Calculated properties

We ran PET-MAD-S 1.6 (machine-learned potential) on Cu2PbO2 in C2/c (+6.75% shear strain between [100] and [010]) and found that its ΔE vs. the undeformed cell is 3.867 meV atom⁻¹ and its shear stress component is 1.252 GPa.

When face-centered cubic Pt (-1% biaxial strain in the (001) plane) is calculated with rev-vdW-DF2, the density of states N(E) averaged over approximately EF ± 0.2 eV is 1.824 states/eV per atom, the Fermi-surface average of vF is 4.167 10⁵ m/s, the ΔE vs. the undeformed cell is 2.064 meV atom⁻¹ and the average in-plane stress (σxx + σyy)/2 (tensile > 0) is -2.509 GPa.

When SrAg2ZrSn2 in R3m (+0.8% biaxial strain in the (0001) plane) is calculated with AM05, the density of states N(E) averaged over approximately EF ± 0.2 eV is 0.192 states/eV per atom, the ΔE vs. the undeformed cell is 1.285 meV atom⁻¹ and the average in-plane stress (σxx + σyy)/2 (tensile > 0) is 0.983 GPa.

When 2H-CuGaO2 in P6_3/mmc is calculated with DFT (PBE), the Hill-averaged shear modulus GH is 58.79 GPa, the VRH Young's modulus is 155.9 GPa, the C11 is 220.8 GPa, the C12 is 79.44 GPa and the C13 is 92.52 GPa.